When a substitutional Se impurity at the N site (Se_{N}) in AlN (ground-state configuration in each charge state) is calculated with HSE06 (remark: not checked against measurements), the lowest eigenvalue of the elastic dipole tensor in charge state +1, with the Fermi level at the VBM (positive for lattice expansion) is 18.0 eV, the middle eigenvalue of the elastic dipole tensor, charge state +1, EF at the valence band maximum (positive for lattice expansion) is 18.0 eV and the maximum eigenvalue of the elastic dipole tensor Pij for q = +1 and EF = E_VBM (positive = expansive) is 25.1 eV.

We ran r2SCAN on the Si self-interstitial (Si_{i}) in 3C-CSi (ground-state configuration in each charge state) (remark: the spin is unsure; not checked against measurements) and found that its lowest eigenvalue of the elastic dipole tensor in charge state +2, with the Fermi level at the VBM (positive for lattice expansion) is 11.7 eV, its middle eigenvalue of the elastic dipole tensor, charge state +2, EF at the valence band maximum (positive for lattice expansion) is 11.7 eV and its maximum eigenvalue of the elastic dipole tensor Pij for q = +2 and EF = E_VBM (positive = expansive) is 13.8 eV.

We ran HSE06 on a Zn substitutional next to a Ga substitutional (Zn_{Si}–Ga_{Si}) in Si (ground-state configuration in each charge state) and found that its algebraically smallest eigenvalue of Pij, the elastic dipole tensor, in the 0 charge state (positive if the crystal expands) is -0.9 eV, its intermediate principal elastic dipole component, charge 0 (sign convention: positive = expansive) is 5.4 eV and its largest principal value of the elastic dipole tensor in charge state 0 (positive for lattice expansion) is 11.9 eV.

When a Zn-on-Ga antisite defect next to a substitutional W impurity at the In site (Zn_{Ga}–W_{In}) in GaInO4Zn in P2/m, #10 (ordered-cation model, ground-state structure for each q) is calculated with HSE06 (remark: the supercell may bias an open shell's anisotropy; not checked against measurements), the lowest eigenvalue of the elastic dipole tensor in charge state +1, with the Fermi level at the VBM (positive for lattice expansion) is -1.4 eV, the middle eigenvalue of the elastic dipole tensor, charge state +1, EF at the valence band maximum (positive for lattice expansion) is 2.9 eV and the maximum eigenvalue of the elastic dipole tensor Pij for q = +1 and EF = E_VBM (positive = expansive) is 8.0 eV.